DFT results

TASK gives AlCdSbSe [R3m] an electron band mass of 0.17 mₑ.

r²SCAN predicts that gallium vanadate [I-4] has an electron band mass of 2.01 mₑ.

BLYP predicts that BaLaO2Cl [P4mm] has an electron band mass of 0.56 mₑ.

r²SCAN predicts that MgScNO [Pmma] has an electron band mass of 0.74 mₑ.

r²SCAN predicts that KLaO2 [P63/mmc] has an electron band mass of 0.99 mₑ.

HISS predicts that H2HfTe [R3m] has an electron band mass of 0.28 mₑ.

r²SCAN+rVV10 gives BiSbSe2Te [Cm] an electron band mass of 0.16 mₑ.

r²SCAN predicts that Ca2STe4Zn3 [R3m] has an electron band mass of 0.16 mₑ.

optB86b-vdW+SOC predicts that Y2TeH4 [R-3m] (remark: doubtful) has an electron band mass of 0.60 mₑ.

rVV10 gives Al2Br2STe [P-1] (remark: doubtful) an electron band mass of 0.50 mₑ.

r²SCAN gives AlAs4BGa2 [P-42m] an electron band mass of 0.22 mₑ.

PBEsol+U gives Mg2HgZnS4 [I-42m] an electron band mass of 0.19 mₑ.